the aqueous cleavage of the Si-O bond of Si(OSiH3)2(OH)-OSiH3 (a cluster model of SiO2) by HF with HCl, 3 further explicit waters, etchant at 1 mol/L, its parts already together, associative path by ωB97M-V/SMD//B3LYP-D4 (remark: this method missed its lab check; a structure keeps a stray imaginary mode) -> electronic energy of the third transition state relative to the separated reactants (H transfer) -25.7 kJ/mol